First-principles data

With a mean-field microkinetic model on optB88-vdW//rev-vdW-DF2 (worse than guessing on published processes), we obtain for thermal ALD of Ir on Ir(111) from IrH(CO)4, then N2O (doses: 10 Pa for 2 s then 100 Pa for 10 s, with 5 s purges) (remark: this model missed its lab check; the model has no sink for the precursor's carbon, so any that stays limits growth; unlimited, CVD-like growth from an endless supply of gas; the outcome rests on a by-product's vapour pressure, which is very unsure) a net areal density of Ir atoms added per cycle at 400 °C of 120000 atoms/nm².
Calculations on thermal ALD of IrSi on Si-terminated IrSi(011) (axes b < a < c) from Ir(acac)3, then SiHCl3, then H2 (doses: 10 Pa for 2 s then 100 Pa for 10 s then 100 Pa for 10 s, with 5 s purges, acac: acetylacetonate) with a mean-field microkinetic model on rev-vdW-DF2 (worse than guessing on published processes) (remark: this model missed its lab check; growth from the precursor alone may be false; the model has no sink for the precursor's carbon, so any that stays limits growth; some by-products' volatility is assumed; no growth of IrSi, with solid SiO2 favoured; that may be false, as this functional puts deposition too far uphill; not yet steady) yield a net areal density of Ir atoms added per cycle at 100 °C of 0.00 atoms/nm², a net areal density of Si atoms added per cycle at 100 °C of 0.00 atoms/nm², a net areal density of Ir atoms added per cycle at 200 °C of 0.059 atoms/nm² and a net areal density of Si atoms added per cycle at 200 °C of 0.069 atoms/nm².